Simulation summary

We ran r2SCAN on bixbyite aluminum oxide and found that its electron Fröhlich coupling constant is 1.63, its electron-polaron binding energy E_b is 174 meV, its electron polaron mass is 0.54 m₀ and its mean longitudinal optical phonon energy is 104 meV.
When Te2SeO7 (space group Pmn21) is calculated with r2SCAN, the powder d_eff is 2.29 pm/V, the maximum SHG coefficient d for parallel pump and harmonic polarizations is 3.80 pm/V and the Miller's delta is 0.084 pm/V.
When La3InS6 (space group Cmc21) is calculated with r2SCAN and r2SCAN+rVV10, the largest linear electro-optic coefficient is 2.35 pm/V, the maximum n³r is 35.0 pm/V and the maximum electro-optic figure of merit n³r/ε (ε along the field) is 2.64 pm/V.
Experiment gives BaAl2O4 (P63) a refractive index of 1.683 (at 589 nm). When barium monoaluminate (space group Ama2) is calculated with HSE06, the high-frequency dielectric constant is 2.78, the index of refraction (n) is 1.67, the optical birefringence is 0.014, the normal-incidence reflectance below the band gap is 0.063 and the electronic polarizability is 9.25 Å³ per formula unit.
We ran r2SCAN on chalcopyrite-type NaPN2 and found that its mean vibrational wavenumber of the Na sublattice is 211 cm⁻¹, its mean vibrational wavenumber of the P sublattice is 577 cm⁻¹ and its mean vibrational wavenumber of the N sublattice is 632 cm⁻¹.
When SrZnSnSe4 (space group Ama2) is calculated with r2SCAN, the n_a is 2.329, the refractive index for polarisation parallel to the b-axis is 2.440 and the n_c is 2.646.
When copper(I) tetrathiomolybdate (space group P-42m) is calculated with HSE06 + spin-orbit coupling, the intrinsic Seebeck coefficient along the a axis at 900 K is 325 μV/K and the undoped thermopower at 900 K with ∇T along c is -59 μV/K.
We ran HSE06 + spin-orbit coupling on electrons in SrCa2BN3 (space group P4/mmm) and found that its Seebeck coefficient at 900 K and a carrier concentration of 1e+18 cm⁻³ is -444 μV/K, its Seebeck coefficient at 900 K and a carrier concentration of 1e+19 cm⁻³ is -322 μV/K and its Seebeck coefficient at 900 K and a carrier concentration of 1e+20 cm⁻³ is -145 μV/K.
When SrNi2F6 (space group P-31m) (300 K) is calculated with r2SCAN+U, the 100 × F_cubic/F_harmonic at classical thermal displacements is 22, the four-phonon scattering as a percentage of all scattering of heat-carrying phonons is 9 and the tunnelling contribution as a percentage of thermal conductivity is 7.
We ran r2SCAN on Eu2ZnP2 (space group Cmc21) and found that its E_f is -1.17 eV atom⁻¹.
We ran r2SCAN on CuCrTeO6 (space group P42nm) (remark: without LO-TO splitting) and found that its top zone-centre optical mode is 738 cm⁻¹.
When BaMgVF6 (space group P-31c) is calculated with r2SCAN+U, the phonon cutoff frequency is 525 cm⁻¹, the mean vibrational frequency is 260 cm⁻¹, the Debye temperature from the mean phonon frequency is 498 K, the max. phononic bandgap width is 25 cm⁻¹, the zero-point energy correction is 48.3 meV atom⁻¹ and the specific heat c_v at 298 K is 0.589 kJ/(kg K).
When PuBr3-type dysprosium(III) chloride is calculated with r2SCAN+rVV10, the vibrational free energy at 50 K is 31 meV atom⁻¹, the vibrational free energy at 100 K is 27 meV atom⁻¹, the vibrational free energy at 200 K is 9 meV atom⁻¹, the vibrational free energy at 298 K is -21 meV atom⁻¹, the vibrational free energy at 600 K is -155 meV atom⁻¹ and the vibrational free energy at 1000 K is -391 meV atom⁻¹.
When LaOsGe3 (space group I4mm) is calculated with r2SCAN, the median phonon energy weighted by contribution to the resistivity at 77 K is 12 meV.
We ran r2SCAN+U on Mn2FeSbO6 (space group P21/c) and found that its 1D u_rms(Mn) at 0 K is 0.045 Å, its 1D u_rms(Fe) at 0 K is 0.039 Å, its 1D u_rms(Sb) at 0 K is 0.028 Å and its 1D u_rms(O) at 0 K is 0.057 Å.
We ran HSE06 + spin-orbit coupling on ordered InAs0.75P0.25 (space group P-43m) and found that its equilibrium electron-hole pair density of the undoped crystal at 600 K is 2.3e+16 per cm³ and its equilibrium electron-hole pair density of the undoped crystal at 900 K is 2.9e+17 per cm³.